Computed values

Crystal  Symmetry  System  Method  Remark  Isotropic ⁶⁹Ga hyperfine coupling a [MHz]  Axial ⁶⁹Ga hyperfine coupling b (A∥ = a + 2b) [MHz]
wurtzite GaN  P63mc  Sb on Ga's site, charge +1, spin 1/2, about C3v symmetry, nucleus: Ga with 4 N at 1.93 to 1.96 Å, 1.96 Å from the atom with the most spin, mean of 3 alike  PBEsol on HSE06 geometries  the isotropic part lacks core polarization  -5.41  1.24
monoclinic gallium oxide  -  substitutional Ni on the Ga site, charge 0, spin 1/2, on the Ga site with 6 O at a mean 2.00 Å, about C1 symmetry, nucleus: Ga with 6 O at 1.90 to 2.12 Å, 3.04 Å from the atom with the most spin  DD-PBE0 on HSE06 geometries  the isotropic part lacks core polarization  -12.8  -0.58